{"compound": "cubic PaSc3Os4", "space_group": "Im-3m", "system": "(211) surface plane", "method": "r2SCAN", "work function [eV]": 3.1}
{"compound": "monoclinic Tl2Ag2GeTe4", "space_group": "P2/c", "system": "(100) surface plane", "method": "r2SCAN+rVV10", "work function [eV]": 4.3}
{"compound": "cubic ordered Ta0.75Nb0.25", "space_group": "Fm-3m", "system": "(331) surface plane", "method": "r2SCAN+rVV10", "work function [eV]": 4.4}
{"compound": "Sc2Hf3N4", "space_group": "P-3m1", "system": "(10-12) surface", "method": "r2SCAN", "work function [eV]": 3.0}
{"compound": "monoclinic Mn2Au5", "space_group": "C2/m", "system": "(112) surface plane", "method": "r2SCAN", "work function [eV]": 4.8}
{"compound": "rhombohedral Bi8S3", "space_group": "R-3m", "system": "(01-15) surface plane", "method": "r2SCAN+D4", "work function [eV]": 4.0}
{"compound": "orthorhombic Sr2Cu2In", "space_group": "Immm", "system": "(112) surface plane", "method": "r2SCAN", "work function [eV]": 3.0}
{"compound": "cubic ZrCu4Ag", "space_group": "F-43m", "system": "(100) surface plane", "method": "PBEsol", "work function [eV]": 4.6}
{"compound": "hexagonal Zr3O", "space_group": "P6_322", "system": "(11-22) surface plane", "method": "r2SCAN", "work function [eV]": 3.2}
{"compound": "orthorhombic TiWRe", "space_group": "Cmcm", "system": "(021) surface plane", "method": "r2SCAN", "work function [eV]": 3.6}
{"compound": "Sr2Au3Bi", "space_group": "Pmmn", "system": "(120) surface", "method": "r2SCAN", "work function [eV]": 3.4}
{"compound": "tetragonal CaTa2Al4", "space_group": "I4/mmm", "system": "(100) surface plane", "method": "r2SCAN", "work function [eV]": 4.3}